DFT results

compound & case & functional & remark & root-mean-square width of the entire electron spin resonance spectrum arising from indium, gallium and hydrogen hyperfine interactions [mT] & residual In, Ga and H hyperfine-induced ESR width without the dominant nucleus (SD of the full spectrum about its centre) [mT] & participation ratio P of the spin distribution (~170-atom cell, whole cell = 1) \\
\hline
amorphous InGaZnO$_4$ quenched at 3 K/ps & O vacancy (charge +1; the missing O was bonded to 1 Ga and 3 Zn; nearest metals Ga at 1.8 Å, Zn at 2.1 Å, Zn at 2.9 Å, Zn at 3.1 Å and Ga at 3.3 Å) & LAK on r2SCAN geometries & not checked against measurements; a learned potential made the glass; it may ionize in a larger cell; this form is never the stable one in HSE06 & 93.4 & 7.3 & 0.032 \\